compound, space group, functional, remark, result
trigonal Mg-Pt compound Mg3Pt2, "P-3m1, No. 164", r²SCAN, -, density of states at the Fermi energy including spin-orbit interaction 0.40 per eV per atom; cohesive energy per atom with spin-orbit coupling (SOC) 3.80 eV/atom
cubic iridium germanide IrGe2, "Fm-3m, No. 225", r²SCAN, "metallic, and in good metals electrons carry most of the heat", "electronic thermal conductivity from the Wiedemann–Franz law at 300 K 33 W/mK; bulk-to-shear modulus ratio 6.27; longitudinal acoustic velocity 4.20 km s⁻¹; shear wave velocity 1.52 km s⁻¹; mean sound speed 1.73 km s⁻¹; Debye temperature 199 K; κ_L,min 0.60 W/mK"
K2SBr2Cl4, I4/m, HSE, -, theoretical VBM–CBM gap 2.27 eV
monoclinic NaBaPS4, "P2_1/m, No. 11", HSE, -, theoretical VBM–CBM gap 3.39 eV
monoclinic rubidium cobalt titanium selenide RbCoTiSe3, "P2_1/m, No. 11", r²SCAN, -, asymptotic Curie temperature -244 K
monoclinic Sr2PtCmO6, "P2_1/c, No. 14", r²SCAN, -, closest Pt–O contact distance 2.00 Å; Cm–O nearest-neighbor distance 2.23 Å; closest Sr–O contact distance 2.53 Å
C12H14N2O6P2Zn, P-1, r2SCAN+rVV10, -, elastic tensor component C44 11.7 GPa; elastic tensor component C55 19.3 GPa; elastic tensor component C66 15.2 GPa; elastic tensor component C14 -3.0 GPa; elastic tensor component C15 -3.4 GPa; elastic tensor component C16 0.8 GPa
monoclinic Y-Pd-Ag compound Y8Pd2Ag, "C2/m, No. 12", r²SCAN, -, Y 4d electron count per atom (filled states) 2.0; Y 4d-band center vs. E_F (occupied states) -1.27 eV; Pd 4d electron count per atom (filled states) 9.2; Pd 4d-band center vs. E_F (occupied states) -3.42 eV; Ag 4d electron count per atom (filled states) 9.7; Ag 4d-band center vs. E_F (occupied states) -5.15 eV